Task: estimate the HSE06 result for Si<sub>4</sub>Ge<sub>3</sub>Sn [No. 38] (under an applied pressure of 1 GPa).
Answer: calculated band gap 0.48 eV

Task: estimate the r2SCAN result for VAg<sub>2</sub>CuS<sub>3</sub>Se [No. 8].
Answer: elastic Debye temperature 200.5 K